DFT results

Calculations on a 2D sheet of ordered HfS1.5Se0.5 with HSEsol yield a calculated widest gap near the Fermi level of 1.758 eV and a calculated gap between filled and empty levels of 1.758 eV. Calculations on trigonal barium ruthenium bismuth oxide Ba3Ru2BiO9 [P-3m1, trigonal] with PBEsol+DMFT yield a largest lasting moment of a d shell in the paramagnet of 1.681 μB and a largest instantaneous moment of a d shell of 2.204 μB. With DFT-r2SCAN, we obtain for Co6SiGe3 [Cm] a volume of 12.2 Å³ per atom. With DFT-PBEsol, we obtain for tetragonal intermetallic PdIn2 (100) [I4/mcm, tetragonal] (13.1 Å slab) a surface energy of 1.00 J/m².